- CdSc2S4 (space group Fd-3m): r2SCANh calculated band gap 2.0 eV; vs experiment: optical gap 2.3 eV (spinel, optical absorption)
- Pd5Al3 (space group I4/mmm): DFT (r2SCAN) density 8.87 g/cm³, energy above competing phases 61 meV/atom, cohesive energy 4.70 eV/atom, states at Fermi level 0.34 per eV per atom; vs experiment: Pd5Al3 (Pbam): density 9.073 g/cm³ (X-ray)
- Zr4CoCu(211) surface (space group P4/mcc): DFT (r2SCAN) work function 3.9 eV
- Mg8Hg3PdS12(1-11) surface (space group P1): DFT (r2SCAN) (remark: perhaps lowered by a distortion) surface energy 0.6 J/m²